In4NAs3 (P3m1), at 6 GPa
functional: HSE06
computed bandgap energy: 0.0 eV

AsCNbTi (P63mc)
functional: r2SCAN
V/N: 14 Å3/atom

Ca3InN (Pm-3m)
functional: r²SCAN+D3(BJ)
V/N: 24 Å3/atom

Al4CuMo3 (P4/mmm)
functional: PBEsol
lowest zone-center optical phonon frequency (negative if imaginary): 94.61 1/cm

AgSbAs2 (I-42d)
functional: PBEsol
C44: 22.41 GPa
Poisson's ratio (Voigt–Reuss–Hill average): 0.368
vL (polycrystal): 3.744 km s⁻¹
transverse sound velocity vt of the polycrystalline aggregate: 1.711 km s⁻¹
elastic Debye temperature θD: 191.8 K

Hf2Sn3W (R-3m)
functional: mBEEF
computed bandgap energy: 0.0 eV

AgAu3 (P-6m2)
functional: r2SCAN
V/N: 17 Å3/atom

InKO8W2 (P-3m1)
functional: r2SCAN
lowest zone-center optical phonon frequency (negative if imaginary): 37.62 1/cm
average ε∞: 2.820
static refractive index n(0) averaged over directions: 1.679
Δn (ne − no): -0.035

S4Se2V2Zr (P-3m1), -2.25% biaxial strain parallel to (0001)
functional: rVV10
remark: without LO-TO splitting
highest optical phonon frequency at Γ: 375 1/cm

N4Si2SrZn (I-4)
functional: HSE12s
computed minimum direct energy gap: 3.544 eV

CPtV2 (R3m)
functional: HSE06
elastic Debye temperature θD: 501.5 K

Ba4CuPt2Sb4Zn (Imm2), -1% uniaxial strain parallel to [001]
functional: PET-OMat-S (machine-learned potential)
V/N: 31 Å3/atom

NaAlVO4 (I-4)
functional: LDA
E_f: -2.7 eV per atom

Al8Ca3Y (P3m1)
functional: HSE06
DOS within ~0.4 eV of EF: 0.429 states/eV per atom

SrAgSCl (P4/nmm), -2.4% uniaxial strain along [001]
functional: PBEsol
remark: without LO-TO splitting
highest optical phonon frequency at Γ: 265 1/cm

Cu2HgSe2SnTe2 (Fmm2), -0.5% uniaxial strain parallel to [010]
functional: r2SCAN
DOS within ~0.2 eV of EF: 0.080 states/eV per atom
E_strained − E_unstrained: 0.109 meV per atom
stress along the uniaxial loading direction (positive for tension): -0.279 GPa